First-principles data

CrB-type niobium monoboride by DFT (r2SCAN) → number of 4d electrons per niobium atom in filled states 4.1, E_F-referenced center of mass of the occupied Nb 4d partial DOS -3.07 eV, number of 2p electrons per boron atom in filled states 2.5, E_F-referenced center of mass of the occupied B 2p partial DOS -4.32 eV
RbMgBrCl2 [P4/mmm] by r²SCAN+rVV10 → mean atoms-in-molecules (AIM) charge on Rb 0.87 e, mean atoms-in-molecules (AIM) charge on Mg 1.74 e, mean atoms-in-molecules (AIM) charge on Br -0.85 e, mean atoms-in-molecules (AIM) charge on Cl -0.88 e
Ba2Ca2P2O [I4/mmm] by r²SCAN+rVV10 → m*_DOS (electrons) 0.35 m0, effective density of states in the conduction band at 300 K 5.2e+18 cm⁻³, energy separation to the next conduction band 1.25 eV, m_h* 0.38 m0, valence band DOS mass 0.85 m0, effective DOS N_v (T = 300 K) 2e+19 cm⁻³
PtCOI₂ [C2/c, monoclinic] by r²SCAN+rVV10 → ΔE_hull 115 meV per atom, crystal binding energy relative to isolated atoms 4.33 eV/atom, mass per unit volume 5.62 g/cm³, spin-orbit-corrected formation energy per atom -0.389 eV/atom